Computed values

compound  symmetry  theory  product of resistivity and electron mean free path in the ab plane [10⁻¹⁶ Ω m²]  out-of-plane (c-axis) ρλ product [10⁻¹⁶ Ω m²]
intermetallic ZrTiRu  I4mm  DFT-r2SCAN  8.218  19.18